1. Fe2Co (space group I4/mmm), at 16 GPa: PBEsol+DMFT largest lasting moment of a d shell in the paramagnet 1.867 μB, largest instantaneous moment of a d shell 2.382 μB
2. Ag3ScIn2Se6 (space group C2/m): DFT-HSE06 density 5.364 g/cm³, mean distance to the nearest neighbour 2.541 Å, lattice constant a 6.989 Å, lattice constant b 12.11 Å, lattice constant c 8.188 Å, β of the conventional cell 106.7 °
3. cubic perovskite SrFeO3, +1.5% equibiaxial strain in (110): DFT-r2SCAN density 5.551 g/cm³, mean distance to the nearest neighbour 2.077 Å, shortest distance from O to its first shell of neighbours 1.920 Å, longest distance from O to its first shell of neighbours 1.942 Å, strain normal to the (110) plane -0.867 % [lab value: unstrained SrFeO3 (perovskite, Pm-3m): density 5.488 g/cm³ (from unit-cell volume)]
4. Ti6InSn (space group P-6m2), with the lattice vectors of Ti6InGe: MS2 density of states within about 0.2 eV of the Fermi level 0.773 states/eV per atom